With r2SCAN, we obtain for Ba$_2$Sr$_2$Pt$_3$ (C2/m) an optical dielectric constant (real part, 633 nm) of 2.9 and an absorptive part ε$_2$ of the complex permittivity for 633 nm light of 8.6.

With r2SCAN, we obtain for YAu$_2$ZnGa (I$\bar{4}$m2) an optical dielectric constant (real part, 633 nm) of -8.4 and an absorptive part ε$_2$ of the complex permittivity for 633 nm light of 12.

Calculations on Au$_7$GaSn$_2$Sb$_2$ (I4/mmm) with r2SCAN yield an optical dielectric constant (real part, 633 nm) of -12 and an absorptive part ε$_2$ of the complex permittivity for 633 nm light of 16.

Calculations on ZrIn$_5$ (Cm) with r2SCAN yield an optical dielectric constant (real part, 633 nm) of -14 and an absorptive part ε$_2$ of the complex permittivity for 633 nm light of 38.

With r2SCAN, we obtain for Ni$_8$N (Fm$\bar{3}$m) an optical dielectric constant (real part, 633 nm) of -7.1 and an absorptive part ε$_2$ of the complex permittivity for 633 nm light of 20.

Calculations on MgIr$_2$In$_2$ (Immm) with r2SCAN yield an optical dielectric constant (real part, 633 nm) of -3.9 and an absorptive part ε$_2$ of the complex permittivity for 633 nm light of 18.

With r2SCAN, we obtain for Y$_3$MgSc$_3$Se$_8$ (R$\bar{3}$m) an optical dielectric constant (real part, 633 nm) of 0.61 and an absorptive part ε$_2$ of the complex permittivity for 633 nm light of 1.8.

Calculations on V$_6$NiAs (Pm$\bar{3}$) with r2SCAN yield an optical dielectric constant (real part, 633 nm) of -9.6 and an absorptive part ε$_2$ of the complex permittivity for 633 nm light of 34.

With r2SCAN, we obtain for Pt$_6$AgZn (P4/mmm) an optical dielectric constant (real part, 633 nm) of -17 and an absorptive part ε$_2$ of the complex permittivity for 633 nm light of 22.

Calculations on Sr$_3$FeGe$_2$O$_9$ (P$\bar{3}$m1) with r²SCAN+U yield an optical dielectric constant (real part, 633 nm) of 2.9 and an absorptive part ε$_2$ of the complex permittivity for 633 nm light of 1.0.

With r2SCAN, we obtain for Sc3NiRh2Ga3 (P-62m) an optical dielectric constant (real part, 633 nm) of 2.9 and an absorptive part ε$_2$ of the complex permittivity for 633 nm light of 14.

With r2SCAN, we obtain for Y2Au2GeSi (P-6m2) an optical dielectric constant (real part, 633 nm) of -3.4 and an absorptive part ε$_2$ of the complex permittivity for 633 nm light of 21.